DFT results

## trirutile ZnTa2O6, Ta–Zn antisite pair, charge: 0
r²SCAN results
formation energy of a close antisite pair: 0.83 eV

## In2Ta3Cl9 (C2/m), tantalum vacancy, Wyckoff 8j, x = 0.13, y = 0.4, z = 0.14
r²SCAN+rVV10 with HSE06 band edges results
remark: further charges may be stable
transition level ε(0/-) measured from the VBM: 0.41 eV
transition level ε(0/-) measured down from the CBM: 1.26 eV
transition level ε(-/2-) measured from the VBM: 0.60 eV
transition level ε(-/2-) measured down from the CBM: 1.06 eV
transition level ε(2-/3-) measured from the VBM: 1.55 eV
transition level ε(2-/3-) measured down from the CBM: 0.12 eV

## MgBeSn2P4 (I-4), iron-on-tin substitution, Wyckoff site 2b, x = 0, y = 0, z = 0.5, growth conditions minimizing the defect formation energy
r²SCAN with HSE06 band edges results
defect formation energy E^f for a mid-gap Fermi level: 2.08 eV

## Cu2AlBS4 (I-4), copper vacancy, Wyckoff position 2c at (0, 0.5, 0.25), growth conditions giving the defect its lowest formation energy
r²SCAN with HSE06 band edges results
defect formation energy E^f for a mid-gap Fermi level: -0.32 eV